Calculated properties

1. rhombohedral trinickel carbide: r2SCAN intrinsic resistivity at 300 K 28.0 μΩ cm